Calculated properties

| formula | symmetry | case | functional | remark | electron affinity [eV] | lab value |
|---|---|---|---|---|---|---|
| Mg3SSe2 | #164 | (10-10) face, 6.6-Å-thick slab | HSE06@PBE | - | 3.1 | - |
| 3R-MoSe2 | R3m | sheet, 2 layers | HSE06 | doubtful | 3.8 | - |
| GaInSb2 | P3m1 | (11-20) surface, 6.8 Å film | LAK | - | 4.3 | - |
| ScSbS3 | - | Pb(Sc) center in a sheet, 14.3% Pb doping | PBEsol | doubtful | 6.3 | - |
| HgZnSeTe | P3m1 | (11-20) surface, 8.6 Å film | PBEsol | - | 4.3 | - |
| cubic stannic oxide | #205 | (001) face, 5.1-Å-thick slab | PBE+D3 | - | 6.6 | SnO2 (P42/mnm): electron affinity = 4.8 eV |
| PbPTe3 | - | As(P) center in a sheet, 1 of 6 replaced | r2SCAN | - | 4.2 | - |
| ordered InAs0.5Sb0.5 | #160 | (11-20) face, 6.7-Å-thick slab | PBEsol | - | 4.5 | - |